Calculated properties

Task: estimate the PW6B95-D3(BJ)//ωB97X-D3(BJ) result for the reactant complex of the gas-phase protolysis IrF6 + PH3 → Ir(PH2)F5 + HF (quartet) (remark: not checked against measurements; strong spin-orbit coupling is left out).
Answer: ΔH_298 with respect to the isolated reactants -57.8 kJ/mol

Task: estimate the ωB97M-V//ωB97X-D3(BJ) result for the reactant complex of the gas-phase ligand exchange Rh(acac)(cod) + AlCl3 → Rh(cod)Cl + Al(acac)Cl2 (singlet; acac: acetylacetonate, cod: 1,5-cyclooctadiene) (remark: not checked against measurements).
Answer: ΔH_298 with respect to the isolated reactants -153.7 kJ/mol

Task: estimate the PW6B95-D3(BJ)//ωB97X-D3(BJ) result for the reactant complex of the gas-phase ligand exchange TiCpCl3 + Zn(C2H5)2 → Ti(C2H5)CpCl2 + Zn(C2H5)Cl (total electron spin 0) (remark: not checked against measurements).
Answer: ΔH_298 with respect to the isolated reactants -32.6 kJ/mol

Q: What does r2SCAN-D4//ωB97X-D3(BJ) give for the reactant complex of the gas-phase abstraction Rh(Me-amd)(CO)2 + O → Rh(CH3NC(CH2)NCH3)(CO)2 + OH (triplet; Me-amd: N,N'-dimethylacetamidinate) (remark: not checked against measurements)?
A: The ΔH_298 with respect to the isolated reactants is -130.9 kJ/mol.

Task: estimate the PW6B95-D3(BJ)//ωB97X-D3(BJ) result for a ligand-transfer intermediate in the gas-phase reaction Rh(CH3)3F3 + Al(CH3)3 → Rh(CH3)4F2 + Al(CH3)2F (doublet, whose only reacting bonds are the old Al-C and the new Al-F, off the path) (remark: not checked against measurements; a species has a lower, rearranged form).
Answer: ΔH_298 with respect to the isolated reactants -263.8 kJ/mol

Task: estimate the PBE0-D3(BJ)//ωB97X-D3(BJ) result for the reactant complex of the gas-phase ligand exchange Ru(acac)2(CO)2 + AlCl3 → Ru(acac)Cl(CO)2 + Al(acac)Cl2 (singlet; acac: acetylacetonate) (remark: not checked against measurements).
Answer: ΔH_298 with respect to the isolated reactants -136.6 kJ/mol

Task: estimate the PW6B95-D3(BJ)//ωB97X-D3(BJ) result for the reactant complex of the gas-phase abstraction Rh(MeCp)(chd) + F → Rh(cyclo[C(CH2)CHCHCHCH])(chd) + HF (doublet; chd: 1,3-cyclohexadiene) (remark: not checked against measurements).
Answer: ΔH_298 with respect to the isolated reactants -209.3 kJ/mol

Q: What does ωB97M-V//ωB97X-D3(BJ) give for the product complex of the gas-phase protolysis Al(CH3CH(CH3)O)(CH3)2 + HBr → Al(CH3)2Br + CH3CH(CH3)OH (total electron spin 0) (remark: not checked against measurements)?
A: The ΔH_298 with respect to the isolated reactants is -131.6 kJ/mol.

Task: estimate the PBE0-D3(BJ)//ωB97X-D3(BJ) result for the reactant complex of the gas-phase ligand exchange Rh(acac)(cod) + AlH(CH3)2 → RhH(cod) + Al(acac)(CH3)2 (singlet; acac: acetylacetonate, cod: 1,5-cyclooctadiene) (remark: not checked against measurements).
Answer: ΔH_298 with respect to the isolated reactants -78.5 kJ/mol

Q: What does ωB97M-V//ωB97X-D3(BJ) give for the product complex of the gas-phase reaction Hf(N(CH3)2)4 + C6H5OH → Hf(OC6H5)(N(CH3)2)3 + HN(CH3)2 (singlet; second reactant: a molecular model of a phenolic hydroxyl; surface modeled: an oxidised carbon mask, or a resist) (remark: not checked against measurements)?
A: The ΔH_298 with respect to the isolated reactants is -157.8 kJ/mol.

Task: estimate the ωB97M-V//ωB97X-D3(BJ) result for the reactant complex of the gas-phase abstraction Ru(cod)(CO)3 + OH → Ru(cyclo[CH2CH2CHCHCH2CHCHCH])(CO)3 + H2O (doublet; cod: 1,5-cyclooctadiene) (remark: not checked against measurements).
Answer: ΔH_298 with respect to the isolated reactants -125.0 kJ/mol

Q: What does ωB97M-V//ωB97X-D3(BJ) give for the reactant complex of the gas-phase reaction MoO2(acac)2 + cyclo[NHSiH2NHSiH2] → MoO(cyclo[NSiH2NHSiH2])(acac)2(OH) (singlet; second reactant: a molecular model of a silazane ring of two Si; surface modeled: silicon nitride; acac: acetylacetonate) (remark: not checked against measurements; a structure keeps a stray imaginary mode)?
A: The ΔH_298 with respect to the isolated reactants is -32.4 kJ/mol.